{"formula": "Nd5GaSb3", "sg": "P6_3/mcm, no. 193", "xc": "r²SCAN", "theoretical density [g/cm^3]": 7.48, "E_compound − E_competing phases [meV per atom]": 42, "density of states at the Fermi energy [per eV per atom]": 0.72}
{"formula": "Zn2GaHf2N5", "sg": "R3m", "xc": "r²SCAN", "theoretical density [g/cm^3]": 8.74, "E_compound − E_competing phases [meV per atom]": 7, "cohesive energy Ec [eV atom⁻¹]": 5.31}
{"formula": "LuFeF6", "sg": "R-3, no. 148", "xc": "r2SCAN+U", "theoretical density [g/cm^3]": 4.71, "E_compound − E_competing phases [meV per atom]": 43}
{"formula": "Sm(OH)S·2H2O", "sg": "Cm, no. 8", "xc": "vdW-DF-cx", "theoretical density [g/cm^3]": 3.47}
{"formula": "CsHg3SbO6", "sg": "R-3, no. 148", "xc": "r2SCAN+rVV10", "theoretical density [g/cm^3]": 6.41, "E_compound − E_competing phases [meV per atom]": 48, "cohesive energy Ec [eV atom⁻¹]": 3.08}
{"formula": "Rb2NiO2", "sg": "I4/mmm", "xc": "r2SCAN+rVV10", "theoretical density [g/cm^3]": 3.95, "E_compound − E_competing phases [meV per atom]": -24, "cohesive energy Ec [eV atom⁻¹]": 3.78}
{"formula": "Co3Zn", "sg": "P6_3/mmc, no. 194", "xc": "r²SCAN", "theoretical density [g/cm^3]": 8.83, "E_compound − E_competing phases [meV per atom]": 83, "cohesive energy Ec [eV atom⁻¹]": 3.86, "density of states at the Fermi energy [per eV per atom]": 0.88}
{"formula": "CsLi3Zn2Se4", "sg": "I-4m2, no. 119", "xc": "r²SCAN", "theoretical density [g/cm^3]": 4.29, "E_compound − E_competing phases [meV per atom]": 12, "cohesive energy Ec [eV atom⁻¹]": 3.07}
{"formula": "CH3I", "sg": "Pnma", "xc": "r2SCAN+D4", "theoretical density [g/cm^3]": 3.02, "E_compound − E_competing phases [meV per atom]": 84}
{"formula": "CsCu2Sc3Te6", "sg": "C2/m, no. 12", "xc": "r2SCAN+rVV10", "theoretical density [g/cm^3]": 5.54, "E_compound − E_competing phases [meV per atom]": -9, "cohesive energy Ec [eV atom⁻¹]": 4.21}
{"formula": "Y2Mn2Co15", "sg": "P6_3/mmc, no. 194", "xc": "r²SCAN", "theoretical density [g/cm^3]": 7.97, "E_compound − E_competing phases [meV per atom]": 14, "cohesive energy Ec [eV atom⁻¹]": 4.60, "density of states at the Fermi energy [per eV per atom]": 0.82}
{"formula": "ScTi3CN3", "sg": "Pm-3m, no. 221", "xc": "r²SCAN", "theoretical density [g/cm^3]": 5.02, "E_compound − E_competing phases [meV per atom]": 14, "cohesive energy Ec [eV atom⁻¹]": 6.78, "density of states at the Fermi energy [per eV per atom]": 0.31}